scalar-relativistic CCSD(T) gives a pair of neutral Co and Sb atoms in vacuum (lowest state found, impact parameter b = 0, vs. E_cm) (remark: not checked against measurements; a point of its curve is missing) a r_min at 1 eV of 1.915 Å.